Computed values

We ran r²SCAN on HfNF (P21/c) (at 600 K) and found that its ω at 50% κph accumulation (100 nm grains) is 141 1/cm and its ω at 90% κph accumulation (100 nm grains) is 626 1/cm. We ran r²SCAN on YNb3S6 (P63/mcm) (at 300 K) and found that its ω at 50% κph accumulation (100 nm grains) is 96 1/cm and its ω at 90% κph accumulation (100 nm grains) is 179 1/cm.